zinc at the coincidence-lattice interface between the (001) faces of Cu and TiN, A = 0.83 nm² per solute, coincidence lattice of 13:9 surface meshes, azimuthal rotation 33.7°, TiN strained by 1.5% and 1.5%
functional: RPBE
remark: not checked against measurements; an idealized interface, with no sites tried inside the TiN
lowest segregation energy, referenced to a substitutional site in bulk Cu (negative values favour segregation): -0.13 eV

Pb at the Σ3 (111)[1-10] symmetric tilt grain boundary in fcc Cu, substituting for Cu 2.1 Å from the boundary plane, one solute atom per 0.66 nm²
functional: r²SCAN
remark: this method missed its lab check
segregation energy from substitutional solution in bulk copper (negative when the solute is bound): 0.05 eV

Pd at the coincidence interface of Cu(111) with two sheets of graphene, substituting on the most compressed Cu site, one solute atom per 0.66 nm², matched at 12:13 surface cells, rotated by 16.1°, graphene strained by -1.5% and -1.5%
functional: r2SCAN+rVV10
remark: not checked against measurements; an idealized interface, with no sites tried inside the graphene
segregation energy from substitutional solution in bulk copper (negative when the solute is bound): 0.04 eV

Sn at the coincidence interface of Cu(111) with Mo(110), substituting on the most open Cu site, one solute atom per 1.11 nm², matched at 10:8 surface cells, rotated by 5.3°, Mo strained by 0.3% and -1.7%
functional: r²SCAN
remark: not checked against measurements; an idealized interface, with no sites tried inside the Mo
segregation energy from substitutional solution in bulk copper (negative when the solute is bound): -0.38 eV

interfacial Sb at coincident Cu(111)/Ru(0001), solute at the most open Cu position (substitutional), 0.72 nm² per solute, 13:12 matched surface cells, 16.1° in-plane twist, -2.7% and -2.7% strain on Ru
functional: r²SCAN
remark: not checked against measurements; an idealized interface, with no sites tried inside the Ru
segregation energy from substitutional solution in bulk copper (negative when the solute is bound): -0.37 eV

Mn at the coincidence interface of Cu(111) with two sheets of 2H-MoS2, on the most loosely packed Cu site, 1.04 nm²/solute, 19:12 matched surface cells, rotated 6.6°, MoS$_2$ strained by -0.2%/-0.2%
functional: r2SCAN+rVV10
remark: not checked against measurements; an idealized interface, with no sites tried inside the MoS2
segregation energy from substitutional solution in bulk copper (negative when the solute is bound): 0.01 eV

Fe impurity at the coincidence-matched Cu(111)/Ta(110) (bcc) heterointerface, solute at the most open Cu position (substitutional), 0.78 nm² per solute, 14:10 matched surface cells, 10.2° in-plane twist, 3.1% and -2.7% strain on Ta
functional: r²SCAN
remark: not checked against measurements; an idealized interface, with no sites tried inside the Ta
segregation energy from substitutional solution in bulk copper (negative when the solute is bound): -0.31 eV

interfacial As in the Cu(111)/Si$_3$N$_4$(0001) coincidence interface (beta polymorph of Si$_3$N$_4$), lowest-energy interstitial position, area per solute 0.50 nm², commensurate at 9:1 surface cells, twist angle of 0°, in-plane strains of -0.3% and -0.3% in Si$_3$N$_4$
functional: r²SCAN
remark: not checked against measurements; an idealized interface, with no sites tried inside the Si3N4
segregation energy from substitutional solution in bulk copper (negative when the solute is bound): 0.61 eV

Zn at the coincidence interface of Cu(111) with C-terminated 3C-SiC(-1-1-1), one solute atom per 0.72 nm², matched at 13:9 surface cells, rotated by 13.9°, SiC strained by -1.4% and -1.4%
functional: RPBE
remark: not checked against measurements; an idealized interface, with no sites tried inside the SiC
lowest segregation energy, referenced to a substitutional site in bulk Cu (negative values favour segregation): -0.07 eV

Mn segregant at the O-terminated Cu(111)/α-Al$_2$O$_3$(0001) coincidence interface, A = 0.72 nm² per solute, coincidence lattice of 13:4 surface meshes, azimuthal rotation 13.9°, Al$_2$O$_3$ strained by -4.2% and -4.2%
functional: RPBE
remark: not checked against measurements; an idealized interface, with no sites tried inside the Al2O3; a lower, rearranged form isn't counted; the host has moments that may be an artifact
lowest segregation energy, referenced to a substitutional site in bulk Cu (negative values favour segregation): -2.23 eV

F at the coincidence interface of Cu(111) with Ti(0001), one solute atom per 0.66 nm², matched at 4:3 surface cells, rotated by 30°, Ti strained by -0.6% and -0.6%
functional: r²SCAN
remark: not checked against measurements; an idealized interface, with no sites tried inside the Ti
lowest segregation energy, referenced to a substitutional site in bulk Cu (negative values favour segregation): -2.42 eV

Y at the Cu(111)/Ta$_2$N(0001) coincidence interface (trigonal Ta$_2$N, Ta-terminated), on the most loosely packed Cu site, 0.72 nm²/solute, 13:9 matched surface cells, rotated 13.9°, Ta$_2$N strained by -1.2%/-1.2%
functional: r²SCAN
remark: not checked against measurements; an idealized interface, with no sites tried inside the Ta2N
segregation energy from substitutional solution in bulk copper (negative when the solute is bound): 0.24 eV

Nb at the Cu/TaN coincidence phase boundary, (111) plane of Cu against the N-terminated (0001) plane of WC-type TaN, A = 0.66 nm² per solute, coincidence lattice of 4:3 surface meshes, azimuthal rotation 30°, TaN strained by -0.6% and -0.6%
functional: RPBE
remark: not checked against measurements; an idealized interface, with no sites tried inside the TaN; may depend strongly on the coverage; the two sides sheared, so it depends on the coverage
lowest segregation energy, referenced to a substitutional site in bulk Cu (negative values favour segregation): -2.97 eV